According to PBEsol, Ca₆S₅Se (space group C2/m, monoclinic) (remark: without LO-TO splitting) has a highest-frequency Γ mode without LO–TO splitting of 274 cm^-1.